Computed values

ScCo3B2 (P6/mmm) (+2% uniaxial strain along [11-20]) was studied in PBEsol, where its average DOS within approximately ±0.2 eV of the Fermi level equals 0.510 states/eV per atom, its strain energy equals 4.131 meV/atom and its uniaxial normal stress (compression negative) equals 6.184 GPa.
BiCdInTe (R3m) (lattice fixed to that of CdInSbTe) was studied in HSE06, where its calculated bandgap equals 0.00 eV.
AsBi₂SbTi₄ (P2/m) was studied in r2SCAN, where its calculated bandgap equals 0.00 eV.
Within PBEsol, Bi₂HfRu₂Zr (P4̄m2) is found to have an average DOS within approximately ±0.2 eV of the Fermi level of 1.275 states/eV per atom, a Voigt–Reuss–Hill shear modulus of 37.77 GPa, a polycrystalline Young's modulus (Hill) of 103.8 GPa, a C11 of 185.5 GPa, a C12 of 126.8 GPa and a C13 of 102.1 GPa.